First-principles data

compound & symmetry & theory & lowest optical phonon frequency ω_opt(Γ) [cm⁻¹] \\
\hline
hexagonal lithium cobalt oxide (Li8CoO6) & P6_3cm, No. 185 & r²SCAN+U & 120 \\
triclinic iron titanium oxide (Fe9Ti7O24) & P1, No. 1 & r²SCAN+U & 115 \\